Simulation summary

[LAK on r2SCAN geometries] amorphous In-Ga-Zn-O (In:Ga:Zn = 1:1:2), O atom (bonded to 2 Ga and 1 Zn; 3.54 Å from the defect) at an O vacancy with one H 2.2 Å away (charge -1; as H on metal; the missing O was bonded to 2 Ga and 1 Zn; the metals nearest to the vacant site are Ga at 1.6 Å, Zn at 1.7 Å, Ga at 2.7 Å, Zn at 3.1 Å and Zn at 3.2 Å) (remark: such values missed their lab check; a learned potential made the glass; metals trap two of the electrons, and in HSE06 such forms are almost never as stable as charge +1; includes a lasting rearrangement of the glass): ¹⁷O C_Q = 4.80 MHz
[r2SCAN+rVV10] clean Ge(111)-(2×2) with adatoms, reaction Si4H10(g) → Si2H5* + Si2H5* (dissociative adsorption; Si2H5 goes to the Ge rest atom and Si2H5 to the Ge adatom) at an adatom and the nearest rest atom (bare Ge and bare Ge), 1.66 nm² supercell: length of the shorter of the two newly formed Si–Ge bonds in the product = 2.38 Å, final-state Si–Ge bond length (longer of the two bonds formed) = 2.41 Å
[r2SCAN with HSE06 band edges] α-AlF3 (R-3c), interstitial Ag (remark: a lower state may be missing; the carriers may be the host's own; a charge may not be stable; a further charge may be stable): upper limit of the stable charge-state range = 2 e
[HSE06 + one-dimensional multiphonon theory] zinc-blende GaAs, Rh substituting for Ga, total magnetization (μB): 0 for q = +2, 1 for q = +1 (remark: one charge would lose its carrier to a band; such values missed their lab check badly, and real capture can be far faster): σp (direct multiphonon, 300 K, q = +1) = 1.8e-16 cm², σp (direct multiphonon, 150 K, q = +1) = 3.3e-17 cm², σp (direct multiphonon, 450 K, q = +1) = 3.1e-16 cm², hole capture coefficient Cp at 300 K by direct multiphonon capture, initial charge state +1 = 2.8e-09 cm³/s, activation energy of the hole capture cross section near 300 K for charge state +1 = 0.04 eV
[r2SCAN+rVV10] polar o-Hf0.5Zr0.5O2 co-doped on the cation sublattice with Y (6.25%) and W (3.12%), stress-free, Zr15Hf14Y2WO64 SQS supercell, one configuration: average effective coordination number of W = 6.2, average bond length lav of W = 1.967 Å, average effective coordination number of O = 3.3, average bond length lav of O = 2.132 Å
[r2SCAN+rVV10] wurtzite GaN with Fe on 8.33% of the cation sites, stress-free, one quasi-random Ga44Fe4N48 cell, lowest unconstrained path found for polarization reversal in 48 formula units: transition-state volume per cation = 23.24 Å³, axial ratio c/a at the transition state = 1.640, theoretical band gap (at the transition state) = 1.46 eV
[optB88-vdW//rev-vdW-DF2] I atom adsorbed on Ru(0001) at a PF3 precoverage of 2.9 nm⁻², supercell area of 1.02 nm² (remark: the same calculation in rev-vdW-DF2 missed its lab check on clean surfaces): chemisorption or physisorption energy (negative if bound) = -3.62 eV, ΔΔE_ads vs. clean surface (positive = weaker binding) = -0.01 eV
[ωB97X-D3(BJ)] gaseous Nb(SiMe3)Cl4, name: tetrachloro(trimethylsilyl)niobium: Nb–Si separation = 2.633 Å, shortest central atom–ligand distance d(Nb–Cl) = 2.263 Å, max. central atom-ligand distance d(Nb-Cl) = 2.302 Å, smallest chlorine–niobium–chlorine angle = 94 °, widest Cl–Nb–Cl angle = 159 °, smallest Cl–Nb–Si valence angle = 78 °
[r2SCAN meta-GGA] ZrSi2 (Cmcm, No. 63), Ti substituting for Zr (remark: not checked against measurements): dissolution energy of Ti with elemental bulk Ti and Zr as reference states = 0.62 eV
[LC-ωPBE-D3(BJ)/SMD//B3LYP-D4] hydrolysis of the Ge-Ge bond in GeH2(GeH3)-GeH3 (a cluster model of germanium) in aqueous solution, etchant at 1 mol/L, no additional explicit waters, direct adduct-free path (remark: this method missed its lab check; the change with temperature is unreliable; ωB97M-V's barriers for Ge and SiGe are far above those from measured etch rates): per-bond log10 TST rate (rate in s⁻¹) in water alone at T = 80 °C = -20.1, per-bond log10 TST rate (rate in s⁻¹) in water alone at T = 160 °C = -14.7
[RPBE//rev-vdW-DF2] bond scission in adsorbed SiFI3 yielding SiI3* + F* on the Si/Ti-terminated (131) plane of the C54 polymorph of TiSi2 (Miller indices for a < b < c) (remark: the path may rise further; it probably has a faster way to split; only an estimate, as no saddle converged): apparent activation barrier, referenced to the gas-phase reactant = -0.45 eV
[harmonic transition-state theory on r2SCAN+rVV10//rev-vdW-DF2] SiHF2(a) → SiHF(a) + F(a) on the Rh(100) facet (remark: the same calculation in rev-vdW-DF2 missed its lab check on barriers; only an estimate, as no saddle converged; a reactant or product has no intact minimum; further bonds break past the saddle): log10 of the forward rate coefficient in s⁻¹ at 200 °C = 12.3, log10 of the forward rate coefficient in s⁻¹ at 300 °C = 12.3, log10 of the forward rate coefficient in s⁻¹ at 400 °C = 12.2
[r2SCAN on HSE06 geometries] hafnon (HfSiO4), complex formed by a Si-on-Hf antisite and a missing Hf atom, charge -1, spin 1/2, about C1 symmetry, nucleus: O with 1 Si at 1.63 Å and 2 Hf at 2.11 to 2.32 Å, 2.78 Å from the atom with the most spin (remark: in a test radical the isotropic part was over 25% off the all-electron value): ¹⁷O isotropic hyperfine coupling constant = -6.52 MHz, anisotropic part b of the ¹⁷O hyperfine interaction (A∥ = a_iso + 2b) = -6.09 MHz
[r2SCAN meta-GGA] amorphous In-Ga-Zn-O (In:Ga:Zn = 2:1:3), O atom (bonded to 2 In and 2 Zn; 3.08 Å from the defect) at an O vacancy holding one H (charge -1; as H on metal; the missing O was bonded to 2 In and 2 Zn; nearest metals Zn at 1.5 Å, In at 1.7 Å, Zn at 2.1 Å, In at 2.5 Å and In at 3.5 Å) (remark: such values missed their lab check; a learned potential made the glass; it may ionize in a larger cell; metals trap two of the electrons, and in HSE06 such forms are almost never as stable as charge +1; the sign means little, as η is near 1): ¹⁷O C_Q = 2.37 MHz, asymmetry ηQ of the quadrupole coupling tensor = 0.92
[ωB97M-V/SMD//B3LYP-D4] second transition state in the aqueous oxidation of the Si-H bond of SiH(SiH3)2-H (a cluster model of silicon) by HO2⁻, 2 further explicit waters, etchant at 1 mol/L, multistep oxidation; at this point: H-O forms, Si-H breaks, O-O breaks and H transfer (remark: probably too high, as this functional overestimates saddles with a long O-O bond): Wiberg bond index (WBI) for the Si-H bond to the departing group = 0.50, IAO charge on the central Si atom = 0.52 e, net atomic charge of the leaving H from IAO population analysis = -0.18 e
[r2SCAN meta-GGA] hydrogen interstitial (H_i) in a-Al-Sn-Zn-O with Al:Sn:Zn = 1:2:4, +1 charge state, Al–OH–Sn hydroxyl, d(Al–O) = 1.88 Å, d(Sn–O) = 2.09 Å, d(H···O) = 2.06 Å to the next O (remark: a learned potential made the glass; this method's wavenumbers just missed their lab check): ω(O-H), harmonic stretch = 3511 cm^-1, length of the O–H bond = 0.977 Å, QB(H) = 0.60 e
[r2SCAN meta-GGA] CuAl2 (I4/mcm), free-standing 1.1 nm thick (100) film, 11 atomic layers, both faces Al-terminated and cut 1.09 Å above the next Al layer, with 3.5 H atoms/nm² adsorbed in an ordered layer on the top face, 300 K, current along [001] (remark: not checked against measurements; partly reconstructed from the ideal cut): ballistic conductance normalised to width = 11.3 G₀/nm, ballistic conductance normalised to cross-sectional area = 0.796 ×10¹⁵ S/m², ballistic conductance per unit area normalised by its bulk value = 0.714, relative conductivity σ/σ_bulk (constant-τ approximation, same τ for both) = 0.543, ballistic conductance ratio G/G_clean (same crystallographic direction) = 0.849
[r2SCAN+rVV10] reconstructed α-cristobalite SiO2(101) with NH2, after replacing 4.9 NH2 per nm² by F, 1.63 nm² supercell (remark: a rebuilt layer, which a real surface needn't reach; the surface is metastable, as it has a lower form): VBM of the upper half of the slab vs. vacuum = -9.18 eV, E_CBM − E_vac for the slab's top half = -2.02 eV
[HSE06 hybrid DFT] cubic Y2O3 (Ia-3, No. 206), Co substituting for Y, charge -2, spin 1, on the Y site with 6 O at a mean 2.28 Å, about C1 symmetry, nucleus: Y with 6 O at 2.21 to 2.36 Å, 3.26 Å from the atom with the most spin (remark: hardly checked against measurements for such a metal; the isotropic part lacks core polarization): ⁸⁹Y principal hyperfine coupling constant (smallest in magnitude) = 3.11 MHz, intermediate-magnitude principal value of the ⁸⁹Y hyperfine tensor = 3.22 MHz, largest-magnitude principal value of the ⁸⁹Y hyperfine tensor = 4.53 MHz
[CCSD(T)//ωB97X-D3(BJ)] the gas-phase dissociative electron attachment e⁻ + Cu(allyl)2 → Cu(allyl) + allyl⁻ (remark: not checked against measurements): thermochemical threshold Eth(0 K) = 1.21 eV
[LAK on r2SCAN geometries] bulk AlP (F-43m) in which Ge substitutes for 6.25% of the P (N_Ge = 1.5×10²¹ cm⁻³), periodic charge-neutral doping, pristine r2SCAN lattice constants, SOC not included (remark: not checked against measurements; its carriers are neither clearly free nor bound): ΔEC on doping, lowest sublevel of the split edge = 0.036 eV, spectral weight carried by the lowest level arising from the conduction-band-edge splitting = 33 %, shift of the second-lowest split CBM level upon doping = 0.091 eV, unfolding weight of the second CBM sublevel in order of increasing energy = 66 %
[RPBE] C diffusion along the coincidence interface of W(001) with TiN(001), matched at 8:9 surface cells, rotated by 45°, TiN strained by -0.2% and -0.2% (remark: the same calculation in r2SCAN missed its lab check; an idealized interface): Arrhenius activation energy for diffusion along [010], including any point-defect formation term = 1.81 eV, Arrhenius activation energy for diffusion along [-100], including any point-defect formation term = 1.81 eV, activation energy in the easiest direction minus the bulk value = 0.33 eV, activation energy in the easiest direction minus the bulk value, plus the segregation energy = -2.13 eV
[r2SCAN ΔSCF on HSE06 geometries] nitrided SiO2 on the polar faces of 4H-SiC, Si atom (bonded to 1 H at 1.80 Å and 3 C at 1.81 Å; bonded to the added H; 3.8 Å into the 4H-SiC from the interface at the Si face (0001) of 4H-SiC) at interstitial H (charge +1; 2.0 Å into the 4H-SiC from the interface at the Si face (0001) of 4H-SiC) in a stack (remark: atoms' shifts narrowly missed their lab check; one small model of the interface; the frozen core made Si's shifts 12% too large in test molecules): Si 2p binding energy shift with respect to the average in the interior of defect-free 4H-SiC = 1.22 eV
[r2SCAN ΔSCF on HSE06 geometries] Al2O3 film on a cation-terminated (001) In0.5Ga0.5As substrate, Al atom (bonded to 4 O at 1.71 to 1.81 Å; 1.9 Å from the defect's centre; 1.9 Å into the amorphous Al2O3 from the interface) at an O vacancy (charge +2; at the interface) in a stack (remark: atoms' shifts narrowly missed their lab check; one small model of the interface; the alloy is an ordered stand-in; the frozen core made Al's shifts 12% off in test molecules): ΔEB(Al 2p) relative to the same atom in the defect-free system = 1.05 eV